First-principles data

[HSE] interstitial H near the interface of Al2O3 on In-terminated InP(001), 9.1 Å into the InP from interface 1, the upper cation-terminated (001) face of InP against Al2O3, bonded to 1 P at charge +1, bonded to 1 In at charge -1 (remark: one site in one model; shallow levels aren't counted; its depth differs with its charge): lowest-energy charge state with the Fermi level at the InP valence band edge = 1 e, stable charge state at the CBM of InP = -1 e